When a Cl atom (bonded to Mo, and to Rh of the surface; one of 2 alike) of intact adsorbed MoCl5 on adsorbate-free Rh(111) (adsorption density 1.01 nm⁻²) is calculated with r²SCAN ΔSCF on r²SCAN+rVV10 geometries (remark: its lab check passed, but had no case like this; includes a rearrangement of the slab), the Cl 2p3/2 core-level binding energy (CLBE, Fermi-level reference, aligned to one measured peak) is 198.40 eV.